PET-MAD-S 1.6 (machine-learned potential) predicts that Ba₄CdSnAs₄ [Cm, monoclinic] (remark: doubtful: the cell and its end members may not have kept one structure) has a mixing energy relative to Ba₂CdAs₂ and Ba₂SnAs₂ in the Cmc21 structure of 33.62 meV per atom.